Formula & Symmetry & System & Method & Lowest optical-branch frequency at the BZ center (negative for an imaginary mode) [cm^-1] & Average electronic part of the relative permittivity & Long-wavelength index of refraction (isotropic average) & Linear birefringence (e-ray index minus o-ray index) \\
\hline
Ca$_{2}$AuO$_{2}$Br & R$\bar{3}$m, no. 166 & (0001) plane strained biaxially by -4.5% & r2SCAN & 73.50 & 4.239 & 2.059 & -0.078 \\